germanium substituting for aluminum near the interface of amorphous Al2O3 on amorphous InGa3Zn2O8 (at a depth of 0.1 Å in amorphous InGa3Zn2O8 from interface 1, 5-fold coordinated by O) was studied in HSE (remark: one site in one model), where its net spin moment (charge state +1) equals 0.00 μB, its length of the Ge atom's shortest bond, to O (charge state +1) equals 1.764 Å and its intrinsic atomic orbital (IAO) charge of the Ge atom (charge state +1) equals 1.59 e.
Within HSE, O interstitial near the amorphous ZrO2/amorphous SiO2 interface (d = 0.4 Å into a-ZrO2 (interface 1), coordination 1 O + 1 Zr for charge +2 and 1 Si + 1 Zr for charge -2) (remark: one site in one model) is found to have a net spin moment (charge state -2) of 0.00 μB, a length of the O atom's shortest bond, to Si (charge state -2) of 1.582 Å and an intrinsic atomic orbital (IAO) charge of the O atom (charge state -2) of -0.87 e.
Within HSE06+D3(BJ), substitutional Cl at a non-bridging O site bonded to one Si, near the interface of amorphous SiO2 on single-layer MoS2 (distance from interface 1 into the amorphous SiO2: 0.5 Å) (remark: one site in one model) is found to have a net spin moment (charge state 0) of 0.00 μB, a length of the Cl atom's shortest bond, to Si (charge state 0) of 2.025 Å and an intrinsic atomic orbital (IAO) charge of the Cl atom (charge state 0) of -0.30 e.
an interstitial C defect in the near-interface region of a SiO2/4H-SiC(1-100) stack (0.6 Å from interface 2 on the a-SiO2 side, q = +2: 1 O + 1 Si neighbours, q = -2: 3 Si neighbours) was studied in HSE (remark: one site in one model), where its net spin moment (charge state -1) equals 1 μB, its length of the C atom's shortest bond, to O (charge state -1) equals 1.331 Å, its intrinsic atomic orbital (IAO) charge of the C atom (charge state -1) equals -0.44 e and its largest Hirshfeld spin of one atom, on C (charge state -1) equals 0.51 μB.
Within HSE, gallium substituting for hafnium near the interface of amorphous HfO2 on amorphous In3GaZn2O8 (at a depth of 2.0 Å in amorphous HfO2 from interface 2, 7-fold coordinated by O) (remark: one site in one model) is found to have a net spin moment (charge state -1) of 0.00 μB, a length of the Ga atom's shortest bond, to O (charge state -1) of 1.926 Å and an intrinsic atomic orbital (IAO) charge of the Ga atom (charge state -1) of 1.05 e.
Within HSE, O on N's site near the interface of Al2O3 on GaN(0001) (6.1 Å into the GaN from interface 2, the N face, (000-1), of GaN against Al2O3, at a site bonded to 4 Ga) (remark: one site in one model) is found to have a net spin moment (charge state +1) of 0.00 μB, a length of the O atom's shortest bond, to Ga (charge state +1) of 2.020 Å and an intrinsic atomic orbital (IAO) charge of the O atom (charge state +1) of -0.70 e.
Within HSE, an As dangling bond (backed by two Ga and one As) with added NH2 near the interface of Al2O3 on As-terminated GaAs(001) (1.2 Å inside GaAs from interface 2, where its bottom As-terminated (001) surface meets Al2O3) (remark: one site in one model; the passivant also bonds to other atoms) is found to have a net spin moment (charge state 0) of 0.00 μB.
Within HSE, an O vacancy with added N near the interface of amorphous HfO2 on amorphous Al2O3 (0.1 Å into the amorphous Al2O3 from interface 1) (remark: one site in one model; the defect moves or rebonds away from this site; its depth differs with its charge) is found to have a net spin moment (charge state +4) of 1 μB, a length of the N atom's shortest bond, to O (charge state +4) of 1.303 Å, an intrinsic atomic orbital (IAO) charge of the N atom (charge state +4) of 0.15 e and a largest Hirshfeld spin of one atom, on N (charge state +4) of 0.55 μB.